Relaxed structures from a DFT study of EtCp adsorbed on Si-terminated NiSi2(111) precovered with 15.6 Si per nm²

They can include metastable forms and reference structures, such as a clean host or a free molecule. Learned potentials proposed many of the starting structures, and made any amorphous part.

A slab (C7H9Ni36Si90), relaxed in rev-vdW-DF2 with the first 54 atoms held:
142
Lattice="11.5344 0 0 -5.7672 9.9891 0 0 0 32.5" pbc="T T F"
Si 0 2.22 6
Si 3.845 2.22 6
Si 7.69 2.22 6
Si -1.922 5.55 6
Si 1.922 5.55 6
Si 5.767 5.55 6
Si -3.845 8.879 6
Si 0 8.879 6
Si 3.845 8.879 6
Ni 1.922 1.11 6.785
Ni 5.767 1.11 6.785
Ni 9.612 1.11 6.785
Ni 0 4.44 6.785
Ni 3.845 4.44 6.785
Ni 7.69 4.44 6.785
Ni -1.922 7.769 6.785
Ni 1.922 7.769 6.785
Ni 5.767 7.769 6.785
Si 0 0 7.57
Si 3.845 0 7.57
Si 7.69 0 7.57
Si -1.922 3.33 7.57
Si 1.922 3.33 7.57
Si 5.767 3.33 7.57
Si -3.845 6.659 7.57
Si 0 6.659 7.57
Si 3.845 6.659 7.57
Si 1.922 1.11 9.139
Si 5.767 1.11 9.139
Si 9.612 1.11 9.139
Si 0 4.44 9.139
Si 3.845 4.44 9.139
Si 7.69 4.44 9.139
Si -1.922 7.769 9.139
Si 1.922 7.769 9.139
Si 5.767 7.769 9.139
Ni 0 0 9.924
Ni 3.845 0 9.924
Ni 7.69 0 9.924
Ni -1.922 3.33 9.924
Ni 1.922 3.33 9.924
Ni 5.767 3.33 9.924
Ni -3.845 6.659 9.924
Ni 0 6.659 9.924
Ni 3.845 6.659 9.924
Si 0 2.22 10.709
Si 3.845 2.22 10.709
Si 7.69 2.22 10.709
Si -1.922 5.55 10.709
Si 1.922 5.55 10.709
Si 5.767 5.55 10.709
Si -3.845 8.879 10.709
Si 0 8.879 10.709
Si 3.845 8.879 10.709
Si -1.909 3.321 12.26
Si 1.947 3.326 12.28
Si 5.806 3.324 12.263
Si -3.82 6.629 12.262
Si 0.025 6.645 12.286
Si 3.87 6.645 12.286
Si -5.753 9.97 12.279
Si -1.892 9.971 12.283
Si 1.947 9.975 12.287
Ni -0.004 2.222 13.053
Ni 3.899 2.228 13.06
Ni 7.714 2.221 13.06
Ni -1.909 5.527 13.055
Ni 1.95 5.532 13.094
Ni 5.805 5.529 13.059
Ni -3.825 8.828 13.056
Ni 0.019 8.867 13.097
Ni 3.874 8.864 13.092
Si 1.944 1.096 13.659
Si 5.816 1.104 13.868
Si 9.616 1.101 13.865
Si 0.009 4.44 13.862
Si 3.891 4.444 13.875
Si 7.717 4.426 13.894
Si -1.894 7.729 13.864
Si 5.786 7.729 13.878
Si 1.948 7.755 13.896
Si 0.005 2.216 15.399
Si 3.924 2.223 15.407
Si 7.731 2.214 15.416
Si -1.895 5.516 15.409
Si 5.824 5.519 15.415
Si -3.809 8.809 15.402
Si 1.966 5.514 15.459
Si 0.032 8.86 15.458
Si 3.896 8.859 15.458
Ni 1.968 1.081 15.885
Ni 5.838 1.1 16.242
Ni 9.628 1.094 16.236
Ni 0.02 4.433 16.233
Ni -1.882 7.71 16.234
Ni 3.921 4.435 16.253
Ni 7.738 4.416 16.279
Ni 1.967 7.742 16.266
Ni 5.809 7.711 16.259
Si 0.138 0.029 16.781
Si 3.799 0.024 16.767
Si 1.968 3.196 16.768
Si -1.872 3.301 17.01
Si 5.812 3.303 17.021
Si -3.8 6.638 17.024
Si 0.044 6.637 17.008
Si 3.883 6.638 17.026
Si 1.963 9.96 17.011
Si 9.531 1.148 18.682
Si 5.857 1.15 18.688
Si 7.697 4.447 18.686
Si -0.077 4.499 18.685
Si 3.94 4.502 18.706
Si -1.918 7.667 18.68
Si 5.779 7.668 18.709
Si 1.934 7.774 18.687
Si 0.053 0.023 19.12
Si 3.812 0.01 19.103
Si 1.933 3.297 19.099
Si 5.818 3.348 19.685
Si 9.588 3.343 19.66
Si 7.707 6.615 19.712
Si 0.011 6.67 19.68
Si 3.854 6.667 19.731
Si 1.933 9.985 19.701
Si 1.941 1.131 20.027
C 2.001 1.288 21.956
H 4.277 1.47 22.068
C 3.308 1.954 22.192
H -0.979 4.515 22.238
H 1.331 5.558 22.189
H -0.082 2.167 22.266
C 0.995 2.328 22.299
H 1.859 0.28 22.377
C 3.076 3.253 22.534
C 1.644 3.495 22.611
H 3.838 4.012 22.716
C 1.053 4.824 22.971
C -0.46 4.826 23.159
H -0.821 5.831 23.416
H 1.549 5.187 23.89
H -0.763 4.137 23.962

A slab (C7H9Ni36Si90), relaxed in rev-vdW-DF2 with the first 54 atoms held:
142
Lattice="11.5344 0 0 -5.7672 9.9891 0 0 0 32.5" pbc="T T F"
Si 0 2.22 6
Si 3.845 2.22 6
Si 7.69 2.22 6
Si -1.922 5.55 6
Si 1.922 5.55 6
Si 5.767 5.55 6
Si -3.845 8.879 6
Si 0 8.879 6
Si 3.845 8.879 6
Ni 1.922 1.11 6.785
Ni 5.767 1.11 6.785
Ni 9.612 1.11 6.785
Ni 0 4.44 6.785
Ni 3.845 4.44 6.785
Ni 7.69 4.44 6.785
Ni -1.922 7.769 6.785
Ni 1.922 7.769 6.785
Ni 5.767 7.769 6.785
Si 0 0 7.57
Si 3.845 0 7.57
Si 7.69 0 7.57
Si -1.922 3.33 7.57
Si 1.922 3.33 7.57
Si 5.767 3.33 7.57
Si -3.845 6.659 7.57
Si 0 6.659 7.57
Si 3.845 6.659 7.57
Si 1.922 1.11 9.139
Si 5.767 1.11 9.139
Si 9.612 1.11 9.139
Si 0 4.44 9.139
Si 3.845 4.44 9.139
Si 7.69 4.44 9.139
Si -1.922 7.769 9.139
Si 1.922 7.769 9.139
Si 5.767 7.769 9.139
Ni 0 0 9.924
Ni 3.845 0 9.924
Ni 7.69 0 9.924
Ni -1.922 3.33 9.924
Ni 1.922 3.33 9.924
Ni 5.767 3.33 9.924
Ni -3.845 6.659 9.924
Ni 0 6.659 9.924
Ni 3.845 6.659 9.924
Si 0 2.22 10.709
Si 3.845 2.22 10.709
Si 7.69 2.22 10.709
Si -1.922 5.55 10.709
Si 1.922 5.55 10.709
Si 5.767 5.55 10.709
Si -3.845 8.879 10.709
Si 0 8.879 10.709
Si 3.845 8.879 10.709
Si -1.909 3.321 12.26
Si 1.947 3.326 12.28
Si 5.807 3.324 12.263
Si -3.819 6.628 12.262
Si 0.026 6.645 12.286
Si 3.871 6.645 12.286
Si -5.752 9.969 12.279
Si -1.891 9.971 12.283
Si 1.948 9.975 12.287
Ni -0.003 2.222 13.053
Ni 3.899 2.227 13.06
Ni 7.715 2.22 13.06
Ni -1.908 5.526 13.055
Ni 1.951 5.532 13.094
Ni 5.806 5.529 13.059
Ni -3.824 8.827 13.057
Ni 0.02 8.867 13.096
Ni 3.875 8.864 13.093
Si 1.945 1.095 13.659
Si 5.817 1.103 13.868
Si 9.617 1.101 13.865
Si 0.01 4.439 13.863
Si 3.892 4.444 13.875
Si 7.718 4.425 13.894
Si -1.893 7.728 13.864
Si 5.787 7.728 13.878
Si 1.95 7.755 13.896
Si 0.007 2.215 15.399
Si 3.925 2.222 15.407
Si 7.733 2.214 15.416
Si -1.893 5.515 15.409
Si 5.826 5.518 15.416
Si -3.808 8.808 15.402
Si 1.968 5.513 15.459
Si 0.034 8.859 15.458
Si 3.897 8.858 15.458
Ni 1.97 1.08 15.885
Ni 5.84 1.1 16.241
Ni 9.63 1.093 16.238
Ni 0.022 4.431 16.235
Ni -1.88 7.708 16.233
Ni 3.923 4.434 16.253
Ni 7.741 4.415 16.28
Ni 1.969 7.742 16.266
Ni 5.811 7.71 16.259
Si 0.14 0.029 16.782
Si 3.801 0.022 16.764
Si 1.97 3.195 16.77
Si -1.87 3.3 17.012
Si 5.814 3.302 17.021
Si -3.798 6.637 17.024
Si 0.046 6.636 17.008
Si 3.885 6.637 17.026
Si 1.965 9.959 17.011
Si 5.861 1.147 18.687
Si 9.534 1.147 18.684
Si 7.701 4.444 18.686
Si -0.073 4.494 18.686
Si 3.943 4.499 18.706
Si -1.914 7.661 18.68
Si 5.782 7.666 18.709
Si 1.938 7.771 18.687
Si 0.056 0.02 19.12
Si 3.817 0.005 19.099
Si 1.937 3.293 19.101
Si 5.822 3.345 19.683
Si 9.591 3.341 19.665
Si 7.711 6.612 19.712
Si 0.016 6.666 19.681
Si 3.858 6.664 19.731
Si 1.936 9.982 19.701
Si 1.948 1.125 20.026
C 2.016 1.276 21.956
H 4.296 1.408 22.064
C 3.338 1.913 22.189
H -0.89 4.562 22.237
H 1.442 5.558 22.183
H -0.046 2.202 22.271
C 1.034 2.338 22.302
H 1.853 0.271 22.376
C 3.136 3.217 22.532
C 1.71 3.491 22.611
H 3.915 3.958 22.713
C 1.148 4.833 22.968
C -0.364 4.867 23.156
H -0.704 5.882 23.407
H 1.653 5.189 23.884
H -0.681 4.19 23.964

A slab (C7H9Ni36Si90), relaxed in rev-vdW-DF2 with the first 54 atoms held:
142
Lattice="11.5344 0 0 -5.7672 9.9891 0 0 0 32.5" pbc="T T F"
Si 0 2.22 6
Si 3.845 2.22 6
Si 7.69 2.22 6
Si -1.922 5.55 6
Si 1.922 5.55 6
Si 5.767 5.55 6
Si -3.845 8.879 6
Si 0 8.879 6
Si 3.845 8.879 6
Ni 1.922 1.11 6.785
Ni 5.767 1.11 6.785
Ni 9.612 1.11 6.785
Ni 0 4.44 6.785
Ni 3.845 4.44 6.785
Ni 7.69 4.44 6.785
Ni -1.922 7.769 6.785
Ni 1.922 7.769 6.785
Ni 5.767 7.769 6.785
Si 0 0 7.57
Si 3.845 0 7.57
Si 7.69 0 7.57
Si -1.922 3.33 7.57
Si 1.922 3.33 7.57
Si 5.767 3.33 7.57
Si -3.845 6.659 7.57
Si 0 6.659 7.57
Si 3.845 6.659 7.57
Si 1.922 1.11 9.139
Si 5.767 1.11 9.139
Si 9.612 1.11 9.139
Si 0 4.44 9.139
Si 3.845 4.44 9.139
Si 7.69 4.44 9.139
Si -1.922 7.769 9.139
Si 1.922 7.769 9.139
Si 5.767 7.769 9.139
Ni 0 0 9.924
Ni 3.845 0 9.924
Ni 7.69 0 9.924
Ni -1.922 3.33 9.924
Ni 1.922 3.33 9.924
Ni 5.767 3.33 9.924
Ni -3.845 6.659 9.924
Ni 0 6.659 9.924
Ni 3.845 6.659 9.924
Si 0 2.22 10.709
Si 3.845 2.22 10.709
Si 7.69 2.22 10.709
Si -1.922 5.55 10.709
Si 1.922 5.55 10.709
Si 5.767 5.55 10.709
Si -3.845 8.879 10.709
Si 0 8.879 10.709
Si 3.845 8.879 10.709
Si -1.898 3.326 12.279
Si 1.961 3.322 12.263
Si 5.78 3.322 12.26
Si -3.821 6.644 12.284
Si 0.025 6.643 12.287
Si 3.869 6.628 12.263
Si -5.736 9.97 12.282
Si -1.898 9.974 12.286
Si 1.937 9.969 12.28
Ni 0.055 2.225 13.06
Ni 3.87 2.219 13.057
Ni 7.684 2.223 13.051
Ni -1.897 5.532 13.093
Ni 1.961 5.525 13.062
Ni 5.78 5.528 13.057
Ni 3.867 8.827 13.06
Ni -3.826 8.865 13.095
Ni 0.028 8.862 13.094
Si 9.634 1.097 13.657
Si 1.972 1.101 13.866
Si 5.771 1.101 13.864
Si 0.043 4.442 13.874
Si 3.875 4.422 13.894
Si 7.697 4.44 13.866
Si 1.942 7.727 13.876
Si 5.798 7.729 13.871
Si -1.899 7.753 13.899
Si 0.079 2.215 15.406
Si 3.886 2.211 15.41
Si 7.692 2.217 15.396
Si 1.98 5.512 15.419
Si 5.796 5.518 15.411
Si 3.885 8.806 15.407
Si -1.882 5.515 15.457
Si -3.814 8.858 15.458
Si 0.05 8.856 15.458
Ni 9.655 1.081 15.882
Ni 1.995 1.096 16.237
Ni 5.78 1.095 16.237
Ni 0.069 4.429 16.249
Ni 7.708 4.433 16.241
Ni 5.812 7.711 16.247
Ni 3.898 4.41 16.278
Ni -1.88 7.742 16.273
Ni 1.965 7.705 16.254
Si 7.824 0.025 16.766
Si 11.485 0.029 16.775
Si 9.654 3.192 16.772
Si 1.967 3.298 17.009
Si 5.82 3.296 17.018
Si -3.799 6.636 17.022
Si 0.038 6.633 17.021
Si 3.893 6.633 17.022
Si -1.88 9.958 17.016
Si 2.031 1.121 18.685
Si 5.688 1.144 18.688
Si 3.874 4.422 18.681
Si 0.092 4.481 18.687
Si 7.613 4.488 18.69
Si 1.938 7.656 18.703
Si 5.793 7.657 18.695
Si -1.906 7.757 18.697
Si 7.746 0.015 19.098
Si 11.521 0.001 19.113
Si 9.617 3.275 19.108
Si 1.983 3.324 19.644
Si 5.756 3.33 19.698
Si -3.82 6.646 19.714
Si 0.019 6.642 19.724
Si 3.872 6.593 19.686
Si -1.898 9.968 19.718
Si 9.638 1.091 20.032
H -0.504 3.599 21.549
H 3.486 8.692 21.945
C 9.708 0.946 21.97
C 4.215 9.482 22.123
H 8.762 1.344 22.367
C -0.564 1.624 22.383
C 5.535 9.331 22.446
C -0.438 3.105 22.543
C 0.373 0.646 22.608
H 6.059 8.382 22.56
H 1.734 3.253 22.682
H 1.413 0.814 22.885
H -1.32 3.479 23.094
C 0.839 3.563 23.242
H 0.864 4.659 23.321
H 0.908 3.141 24.256

A slab (C7H9Ni36Si90), relaxed in rev-vdW-DF2 with the first 54 atoms held:
142
Lattice="11.5344 0 0 -5.7672 9.9891 0 0 0 32.5" pbc="T T F"
Si 0 2.22 6
Si 3.845 2.22 6
Si 7.69 2.22 6
Si -1.922 5.55 6
Si 1.922 5.55 6
Si 5.767 5.55 6
Si -3.845 8.879 6
Si 0 8.879 6
Si 3.845 8.879 6
Ni 1.922 1.11 6.785
Ni 5.767 1.11 6.785
Ni 9.612 1.11 6.785
Ni 0 4.44 6.785
Ni 3.845 4.44 6.785
Ni 7.69 4.44 6.785
Ni -1.922 7.769 6.785
Ni 1.922 7.769 6.785
Ni 5.767 7.769 6.785
Si 0 0 7.57
Si 3.845 0 7.57
Si 7.69 0 7.57
Si -1.922 3.33 7.57
Si 1.922 3.33 7.57
Si 5.767 3.33 7.57
Si -3.845 6.659 7.57
Si 0 6.659 7.57
Si 3.845 6.659 7.57
Si 1.922 1.11 9.139
Si 5.767 1.11 9.139
Si 9.612 1.11 9.139
Si 0 4.44 9.139
Si 3.845 4.44 9.139
Si 7.69 4.44 9.139
Si -1.922 7.769 9.139
Si 1.922 7.769 9.139
Si 5.767 7.769 9.139
Ni 0 0 9.924
Ni 3.845 0 9.924
Ni 7.69 0 9.924
Ni -1.922 3.33 9.924
Ni 1.922 3.33 9.924
Ni 5.767 3.33 9.924
Ni -3.845 6.659 9.924
Ni 0 6.659 9.924
Ni 3.845 6.659 9.924
Si 0 2.22 10.709
Si 3.845 2.22 10.709
Si 7.69 2.22 10.709
Si -1.922 5.55 10.709
Si 1.922 5.55 10.709
Si 5.767 5.55 10.709
Si -3.845 8.879 10.709
Si 0 8.879 10.709
Si 3.845 8.879 10.709
Si -1.899 3.326 12.28
Si 1.962 3.322 12.261
Si 5.78 3.322 12.261
Si -3.821 6.645 12.287
Si 0.024 6.644 12.286
Si 3.869 6.628 12.263
Si -5.736 9.97 12.282
Si -1.898 9.974 12.284
Si 1.936 9.969 12.28
Ni 0.056 2.226 13.058
Ni 3.87 2.217 13.056
Ni 7.684 2.221 13.054
Ni -1.895 5.532 13.095
Ni 1.96 5.526 13.058
Ni 5.778 5.527 13.06
Ni 3.864 8.828 13.06
Ni -3.824 8.869 13.095
Ni 0.026 8.864 13.092
Si 9.635 1.097 13.657
Si 1.972 1.103 13.871
Si 5.77 1.1 13.866
Si 0.045 4.442 13.875
Si 3.87 4.42 13.893
Si 7.698 4.439 13.865
Si 1.939 7.727 13.872
Si 5.798 7.731 13.867
Si -1.898 7.755 13.899
Si 0.081 2.22 15.403
Si 3.886 2.208 15.41
Si 7.693 2.215 15.4
Si 1.977 5.514 15.414
Si 5.791 5.516 15.416
Si 3.88 8.81 15.406
Si -1.881 5.516 15.459
Si -3.812 8.861 15.457
Si 0.049 8.859 15.457
Ni 9.659 1.085 15.883
Ni 1.994 1.1 16.247
Ni 5.781 1.094 16.24
Ni 7.707 4.434 16.239
Ni 1.96 7.707 16.246
Ni 5.811 7.716 16.237
Ni 0.073 4.432 16.254
Ni 3.888 4.405 16.277
Ni -1.879 7.745 16.273
Si 7.83 0.026 16.77
Si 11.485 0.028 16.776
Si 9.655 3.197 16.77
Si 1.961 3.299 17.025
Si 5.815 3.298 17.014
Si -3.801 6.637 17.012
Si 0.036 6.635 17.024
Si 3.888 6.634 17.006
Si -1.881 9.96 17.021
Si 2.027 1.142 18.694
Si 5.679 1.137 18.691
Si 3.842 4.413 18.681
Si 0.097 4.476 18.704
Si 7.611 4.477 18.688
Si 1.906 7.657 18.697
Si 5.787 7.665 18.674
Si -1.919 7.753 18.697
Si 7.73 0.005 19.102
Si 11.519 0.012 19.117
Si 9.624 3.262 19.103
Si 3.852 6.602 19.64
Si 1.969 3.328 19.713
Si 5.735 3.332 19.674
Si 0 6.64 19.735
Si 7.697 6.641 19.706
Si -1.912 9.964 19.715
Si 9.61 1.083 20.033
H 5.324 8.603 21.552
H 7.725 2.593 21.945
C 9.445 1.083 21.972
C 8.047 1.567 22.12
C 7.258 0.495 22.433
H 10.259 1.704 22.376
C 3.636 9.638 22.377
H 6.173 0.513 22.54
C 4.856 8.79 22.543
C 2.32 9.31 22.593
H 3.902 6.832 22.672
H 1.947 8.323 22.864
H 5.616 9.368 23.1
C 4.612 7.453 23.239
H 5.549 6.886 23.325
H 4.203 7.603 24.249

A slab (C7H9Ni36Si90), relaxed in rev-vdW-DF2 with the first 54 atoms held:
142
Lattice="11.5344 0 0 -5.7672 9.9891 0 0 0 32.5" pbc="T T F"
Si 0 2.22 6
Si 3.845 2.22 6
Si 7.69 2.22 6
Si -1.922 5.55 6
Si 1.922 5.55 6
Si 5.767 5.55 6
Si -3.845 8.879 6
Si 0 8.879 6
Si 3.845 8.879 6
Ni 1.922 1.11 6.785
Ni 5.767 1.11 6.785
Ni 9.612 1.11 6.785
Ni 0 4.44 6.785
Ni 3.845 4.44 6.785
Ni 7.69 4.44 6.785
Ni -1.922 7.769 6.785
Ni 1.922 7.769 6.785
Ni 5.767 7.769 6.785
Si 0 0 7.57
Si 3.845 0 7.57
Si 7.69 0 7.57
Si -1.922 3.33 7.57
Si 1.922 3.33 7.57
Si 5.767 3.33 7.57
Si -3.845 6.659 7.57
Si 0 6.659 7.57
Si 3.845 6.659 7.57
Si 1.922 1.11 9.139
Si 5.767 1.11 9.139
Si 9.612 1.11 9.139
Si 0 4.44 9.139
Si 3.845 4.44 9.139
Si 7.69 4.44 9.139
Si -1.922 7.769 9.139
Si 1.922 7.769 9.139
Si 5.767 7.769 9.139
Ni 0 0 9.924
Ni 3.845 0 9.924
Ni 7.69 0 9.924
Ni -1.922 3.33 9.924
Ni 1.922 3.33 9.924
Ni 5.767 3.33 9.924
Ni -3.845 6.659 9.924
Ni 0 6.659 9.924
Ni 3.845 6.659 9.924
Si 0 2.22 10.709
Si 3.845 2.22 10.709
Si 7.69 2.22 10.709
Si -1.922 5.55 10.709
Si 1.922 5.55 10.709
Si 5.767 5.55 10.709
Si -3.845 8.879 10.709
Si 0 8.879 10.709
Si 3.845 8.879 10.709
Si -1.897 3.316 12.287
Si 1.947 3.299 12.262
Si 5.792 3.315 12.286
Si -3.82 6.646 12.287
Si 0.015 6.641 12.278
Si 3.876 6.641 12.283
Si -5.729 9.982 12.262
Si -1.909 9.981 12.26
Si 1.947 9.986 12.28
Ni 0.038 2.198 13.059
Ni 3.858 2.197 13.056
Ni 7.717 2.202 13.095
Ni -1.892 5.536 13.093
Ni 1.942 5.498 13.056
Ni 5.787 5.538 13.097
Ni -3.819 8.88 13.06
Ni -0.004 8.882 13.053
Ni 3.899 8.886 13.06
Si 1.945 7.755 13.659
Si 1.95 1.095 13.896
Si 5.776 1.11 13.864
Si 9.658 1.113 13.876
Si 0.02 4.398 13.876
Si 3.874 4.399 13.864
Si 7.717 4.426 13.894
Si -1.917 7.762 13.866
Si 5.817 7.764 13.869
Si 0.057 2.186 15.415
Si 3.872 2.186 15.41
Si 1.959 5.478 15.4
Si -3.802 8.874 15.415
Si 0.007 8.877 15.399
Si 3.925 8.881 15.407
Si 7.733 2.185 15.459
Si -1.87 5.531 15.457
Si 5.8 5.531 15.459
Ni 1.97 7.739 15.884
Ni 5.786 1.103 16.235
Ni 3.885 4.381 16.234
Ni -1.905 7.757 16.239
Ni 5.84 7.761 16.242
Ni 1.971 1.085 16.284
Ni 9.686 1.104 16.254
Ni 0.043 4.378 16.254
Ni 7.737 4.415 16.264
Si 0.138 6.686 16.773
Si 3.801 6.684 16.768
Si 1.967 9.854 16.77
Si -1.884 3.307 17.024
Si 1.968 3.308 17.023
Si 5.813 3.31 17.005
Si -3.801 6.632 17.011
Si -5.724 9.962 17.023
Si -1.871 9.962 17.018
Si 1.94 1.112 18.691
Si 5.695 1.167 18.687
Si 9.711 1.164 18.705
Si 0.013 4.328 18.705
Si 3.853 4.338 18.678
Si 7.71 4.444 18.684
Si -1.994 7.814 18.688
Si 5.866 7.81 18.688
Si 0.057 6.67 19.108
Si 3.823 6.671 19.106
Si 1.937 9.95 19.102
Si 0.058 0.017 19.689
Si 3.831 0.018 19.683
Si -1.911 3.33 19.73
Si 1.946 3.283 19.71
Si 5.785 3.341 19.672
Si -3.826 6.656 19.7
Si 1.939 7.777 20.019
C 1.966 7.905 21.951
H 4.178 8.458 22.105
H 6.416 2.057 22.235
H -0.24 8.439 22.209
C 3.141 8.774 22.214
C 0.799 8.765 22.267
H 1.982 6.88 22.352
C 8.459 0.032 22.543
C 7.004 0.036 22.581
H 9.086 0.905 22.727
H 5.105 0.991 22.748
C 6.167 1.228 22.923
C 6.371 1.702 24.368
H 7.422 1.967 24.555
H 5.757 2.59 24.577
H 6.093 0.913 25.082

A slab (Ni36Si90), relaxed in rev-vdW-DF2 with the first 54 atoms held:
126
Lattice="11.5344 0 0 -5.7672 9.9891 0 0 0 32.5" pbc="T T F"
Si 0 2.22 6
Si 3.845 2.22 6
Si 7.69 2.22 6
Si -1.922 5.55 6
Si 1.922 5.55 6
Si 5.767 5.55 6
Si -3.845 8.879 6
Si 0 8.879 6
Si 3.845 8.879 6
Ni 1.922 1.11 6.785
Ni 5.767 1.11 6.785
Ni 9.612 1.11 6.785
Ni 0 4.44 6.785
Ni 3.845 4.44 6.785
Ni 7.69 4.44 6.785
Ni -1.922 7.769 6.785
Ni 1.922 7.769 6.785
Ni 5.767 7.769 6.785
Si 0 0 7.57
Si 3.845 0 7.57
Si 7.69 0 7.57
Si -1.922 3.33 7.57
Si 1.922 3.33 7.57
Si 5.767 3.33 7.57
Si -3.845 6.659 7.57
Si 0 6.659 7.57
Si 3.845 6.659 7.57
Si 1.922 1.11 9.139
Si 5.767 1.11 9.139
Si 9.612 1.11 9.139
Si 0 4.44 9.139
Si 3.845 4.44 9.139
Si 7.69 4.44 9.139
Si -1.922 7.769 9.139
Si 1.922 7.769 9.139
Si 5.767 7.769 9.139
Ni 0 0 9.924
Ni 3.845 0 9.924
Ni 7.69 0 9.924
Ni -1.922 3.33 9.924
Ni 1.922 3.33 9.924
Ni 5.767 3.33 9.924
Ni -3.845 6.659 9.924
Ni 0 6.659 9.924
Ni 3.845 6.659 9.924
Si 0 2.22 10.709
Si 3.845 2.22 10.709
Si 7.69 2.22 10.709
Si -1.922 5.55 10.709
Si 1.922 5.55 10.709
Si 5.767 5.55 10.709
Si -3.845 8.879 10.709
Si 0 8.879 10.709
Si 3.845 8.879 10.709
Si -1.912 3.324 12.263
Si 1.947 3.328 12.275
Si 5.811 3.324 12.264
Si -3.818 6.625 12.264
Si 0.026 6.644 12.289
Si 3.873 6.644 12.289
Si -5.753 9.969 12.275
Si -1.888 9.969 12.277
Si 1.949 9.974 12.289
Ni -0.005 2.223 13.041
Ni 3.903 2.228 13.046
Ni -3.822 8.826 13.046
Ni 7.716 2.215 13.066
Ni -1.905 5.53 13.066
Ni 1.952 5.532 13.094
Ni 5.805 5.528 13.067
Ni 0.022 8.867 13.096
Ni 3.875 8.862 13.094
Si 1.946 1.096 13.643
Si 5.813 1.103 13.869
Si 9.624 1.101 13.865
Si 0.014 4.435 13.865
Si 3.89 4.438 13.876
Si 7.72 4.422 13.899
Si -1.893 7.733 13.869
Si 5.792 7.731 13.876
Si 1.95 7.754 13.894
Si 0.01 2.215 15.381
Si 3.93 2.22 15.388
Si 7.737 2.205 15.429
Si -1.886 5.517 15.429
Si 5.826 5.516 15.432
Si -3.802 8.807 15.388
Si 1.972 5.514 15.459
Si 0.038 8.858 15.46
Si 3.901 8.855 15.459
Ni 1.974 1.081 15.859
Ni 5.83 1.094 16.243
Ni 9.647 1.089 16.237
Ni 0.037 4.42 16.237
Ni -1.877 7.724 16.244
Ni 3.912 4.423 16.253
Ni 7.743 4.409 16.284
Ni 1.97 7.742 16.252
Ni 5.816 7.721 16.253
Si 0.157 0.034 16.773
Si 3.79 0.032 16.772
Si 1.973 3.178 16.774
Si -1.858 3.293 17.025
Si 5.807 3.296 17.031
Si -3.795 6.643 17.032
Si 0.046 6.631 17.006
Si 3.892 6.633 17.017
Si 1.97 9.965 17.005
Si 5.819 1.113 18.693
Si 9.62 1.113 18.688
Si 0.003 4.434 18.688
Si 3.91 4.434 18.703
Si 7.726 4.42 18.688
Si -1.898 7.725 18.693
Si 5.806 7.718 18.703
Si 1.954 7.753 18.678
Si 0.219 0.086 19.116
Si 3.687 0.093 19.115
Si 1.959 3.102 19.117
Si -1.904 3.321 19.649
Si 0.027 6.637 19.631
Si 1.957 9.979 19.63
Si 5.83 3.322 19.66
Si -3.805 6.611 19.661
Si 3.885 6.638 19.657
Si 1.951 1.096 20.449
